DFT results

Formula  Symmetry  Case  experimental value  Theory  Result
Sr2Ag3In  Cm  on the lattice of Ba2Ag3In  -  HSE06  calculated E<sub>gap</sub> 0.00 eV
c-indium(III) oxide  -  -  band gap 2.7 eV  HSE12s  calculated E<sub>g</sub>^dir 2.917 eV